DFT results

Calculations on monoclinic Au4 Ga2 Mg3 in C2/m, No. 12 with r2SCAN meta-GGA yield an ε2^inter(3 eV) of 9.4 and an ε2^inter(5 eV) of 3.0.